Simulation summary

Sn on Hf's site next to Sr on Hf's site in monoclinic HfO2 (P21/c) (charge -2) was studied in r²SCAN (remark: such values missed their lab check), where its initial-state O 1s BE shift vs. pristine bulk (one atom, 0.9 Å from defect center) equals -0.85 eV, its initial-state O 1s BE shift vs. pristine bulk (one atom, 2.2 Å from defect center) equals -0.22 eV, its initial-state O 1s BE shift vs. pristine bulk (one atom, 2.4 Å from defect center) equals -0.15 eV, its initial-state O 1s BE shift vs. pristine bulk (one atom, 2.6 Å from defect center) equals -0.79 eV, its initial-state O 1s BE shift vs. pristine bulk (one atom, 3.1 Å from defect center) equals -0.67 eV and its initial-state O 1s core-level binding energy shift relative to pristine bulk for an atom 3.2 Å from the defect center (3rd highest value among 3 inequivalent site types at that distance) equals -1.08 eV.
Within r²SCAN, the C–Ga complex (C_O–Ga_Zr) in monoclinic zirconium dioxide (O site (4 × Zr, 2.15–2.27 Å), q = -3) (remark: such values missed their lab check) is found to have an initial-state O 1s BE shift vs. pristine bulk (one atom, 2.3 Å from defect center) of -0.52 eV, an initial-state O 1s BE shift vs. pristine bulk (one atom, 2.5 Å from defect center) of -0.89 eV, an initial-state O 1s BE shift vs. pristine bulk (one atom at 2.6 Å from the defect center, lower-valued of 2 distinct environments there) of -1.16 eV, an O 1s BE(defective) − BE(pristine), initial state only, single atom, higher-valued of 2 kinds of site at 2.6 Å from the defect centre of -0.52 eV, an initial-state O 1s BE shift vs. pristine bulk (one atom at 3.0 Å from the defect center, lower-valued of 2 distinct environments there) of -0.99 eV and an O 1s BE(defective) − BE(pristine), initial state only, single atom, higher-valued of 2 kinds of site at 3.0 Å from the defect centre of -0.49 eV.